Simulation summary

CdUBr6 (space group C2/m) by r²SCAN+rVV10 => onset of opposite-spin states below the top of the valence band 1.26 eV, E_CBM(opposite spin) − E_CBM 0.87 eV
Rb₃PbNp₃Se₈ (space group R-3m, No. 166) by r²SCAN+rVV10 => onset of opposite-spin states below the top of the valence band 0.52 eV, E_CBM(opposite spin) − E_CBM 1.01 eV
Mn₃Cr₃Nb₂O₁₆ (space group P1, No. 1) by r²SCAN+U => onset of opposite-spin states below the top of the valence band 1.33 eV, E_CBM(opposite spin) − E_CBM 1.52 eV
Na₂UBr₆ (space group P-3m1, No. 164) by r²SCAN+U => onset of opposite-spin states below the top of the valence band 0.70 eV, E_CBM(opposite spin) − E_CBM 1.04 eV